First-principles data

crystal; space group; case; functional; mean outward shift of the defect site's first shell of neighbours [Å]; largest shift of a host atom [Å]
AlZn2AgAu4; R-3m, #166; neutral zinc on the silver site (Zn_Ag), supercell size: 32 atoms; r2SCAN; -0.027; 0.104